Calculated properties

## LaVZn2 (P4/mmm)
PBE results
remark: not the ground state
avg. Fermi velocity vF: 2.419 10⁵ m/s
near-EF spin polarization: -0.31 %
maximum site-projected spin moment: 1.917 μ_B

## body-centered cubic Mo
r2SCAN results
elastic stiffness c44: 106.0 GPa
Hill-averaged Poisson ratio: 0.298
polycrystalline longitudinal sound velocity: 6.598 km s⁻¹
transverse elastic wave velocity in the polycrystal: 3.536 km s⁻¹
θD from the mean sound velocity: 469.5 K
observed: C44 = 110 GPa (bcc, single crystal, 298 K), Poisson's ratio = 0.3 (bcc, polycrystal, from sound speeds), longitudinal speed of sound = 6250 m/s (bcc), transverse speed of sound = 3.348 km/s (sample density 10.09 g/cm3), Debye temperature = 450 K (bcc)